Calculated properties

Q: What does r2SCAN+D4 give for ZrSe5 (space group Cmcm)?
A: The shear modulus is 13 GPa and the Young's modulus is 34 GPa.

Q: What does r2SCAN+rVV10 give for Ba2Au3Zn (space group Imm2, orthorhombic)?
A: The shear modulus is 15 GPa and the Young's modulus is 40 GPa.